Task: estimate the hybrid DFT (HSE06) result for NiSi(010)/Si(001) contact with Al dopant atoms on interfacial Si sites (impurity sheet density 1.69×10¹⁴ cm⁻²) (remark: an idealized interface; the same calculation in r2SCAN failed its lab check).
Answer: segregation energy (from the interior of Si) -1.78 eV, segregation energy (from the interior of NiSi) -0.20 eV, partition energy (inside NiSi less inside Si) -1.59 eV and shift of the electron barrier (doped less clean) 0.02 eV

Task: estimate the r2SCAN+rVV10 result for a LaRh(010)/SrCN2(01-12) stack.
Answer: shortest distance across 2.60 Å and interface dipole 1.11 eV

Q: What does r2SCAN+rVV10 with HSE06 band edges give for a CoAl(110)/Sc2O3(110) stack (remark: this method failed a lab check: a barrier's change between two metals on one substrate)?
A: The electron barrier is 1.62 eV and the hole barrier is 4.06 eV.

Task: estimate the r2SCAN+rVV10 result for ML h-BN contacted by VSe2.
Answer: unrelaxed work of separation 0.283 J/m², spacing 3.47 Å, work function of the contact 5.226 eV and change of vacuum level on adding the sheet -0.179 eV

Task: estimate the r2SCAN+rVV10 with HSE06 band edges result for CdTe(110) on a BeTe(110) substrate.
Answer: valence offset (film less substrate) -0.17 eV and conduction offset (film less substrate) -1.27 eV

Q: What does r2SCAN+rVV10 with HSE06 band edges give for the YF3(001) (β-YF3 type)–Sn(100) interface?
A: The electron barrier is 4.06 eV.

Task: estimate the DFT (r2SCAN) result for YRh2 on GaSb(001).
Answer: interface energy 0.26 J/m²

Task: estimate the DFT (r2SCAN) result for the TaIr/c-BN(110) contact.
Answer: interface energy 3.58 J/m²

Q: What does hybrid DFT (HSE06) give for substitutional Sc on the Ni site at the NiSi(001)/Si(001) interface (impurity sheet density 1.12×10¹⁴ cm⁻²) (remark: another sort of site lies lower; a nearly equal site gives another shift; the contact is strongly strained; an idealized interface; the same calculation in r2SCAN failed its lab check)?
A: The segregation energy (from the interior of NiSi) is -2.65 eV.

Q: What does r2SCAN+rVV10 give for a Cu15Si4(100)/Ba2ZrS4(001) stack?
A: The shortest distance across is 2.22 Å and the interface dipole is 1.58 eV.

Q: What does r2SCAN with HSE06 band edges give for Ca5Sb3 on SiGe(110) (remark: this method failed its lab check)?
A: The electron barrier is 0.81 eV and the hole barrier is 0.22 eV.

Q: What does dielectric-dependent PBE0 give for amorphous La0.6Hf0.4O1.7 on 4H-SiC (remark: a learned potential made the glass)?
A: The theoretical insulator gap is 5.668 eV.